First-principles data

According to SCAN, ZrSn3Se6Te2 (space group P3m1) has a density of states within about 0.4 eV of the Fermi energy of 0.212 states/eV per atom. At the rev-vdW-DF2 level, Ti3PtS8 (space group P-3m1) shows a density of states within about 0.4 eV of the Fermi energy of 0.255 states/eV per atom. According to LDA, CrWN2 (space group Cm) (biaxial ε∥ = -0.75%, (001) plane) has a density of states within about 0.4 eV of the Fermi energy of 0.575 states/eV per atom and a maximum local spin moment of 1.749 Bohr magnetons. At the HSE level, Cu2ZnGaTe4 (space group Ama2) shows a density of states within about 0.4 eV of the Fermi energy of 0.274 states/eV per atom. At the r²SCAN level, NbWRu2Ni4Si10 (space group C2) (pressurized to 4.5 GPa) shows a density of states within about 0.4 eV of the Fermi energy of 0.240 states/eV per atom. According to r2SCAN+rVV10, VW3S4Te4 (space group P3m1) has a density of states within about 0.4 eV of the Fermi energy of 0.398 states/eV per atom and a degree of spin polarisation around EF of 4.44 %. According to GGA-PBEsol, Hf2NiCu3AlGa (space group P3m1) (pressurized to 5 GPa) has a density of states within about 0.4 eV of the Fermi energy of 0.421 states/eV per atom. According to rVV10, Mo3VS8 (space group Pmm2) has a density of states within about 0.4 eV of the Fermi energy of 0.312 states/eV per atom, a Voigt–Reuss–Hill shear modulus of 33.22 GPa, an E_Hill of 83.50 GPa and a polycrystalline Poisson's ratio ν (Hill average) of 0.257. At the vdW-DF2 level, Zr6CN5 (space group C2/m) (under uniaxial strain of -1% in the [010] direction) shows a density of states within about 0.4 eV of the Fermi energy of 0.316 states/eV per atom, a strain energy Es of 1.365 meV per atom and an applied uniaxial stress (σ > 0 for tension) of -3.355 GPa. At the rMS-RPBEl level, TiNb2 (space group P63/mmc) shows a density of states within about 0.4 eV of the Fermi energy of 1.453 states/eV per atom. At the r²SCAN level, Hf5Zr3Pt2Cu2 (space group Cm) (at 4.5 GPa) shows a density of states within about 0.4 eV of the Fermi energy of 0.615 states/eV per atom. According to MS-PBEl, V5Ge3 (space group P63/mcm) (remark: doubtful) has a density of states within about 0.4 eV of the Fermi energy of 0.719 states/eV per atom, a degree of spin polarisation around EF of 10.82 % and a maximum local spin moment of 0.996 Bohr magnetons.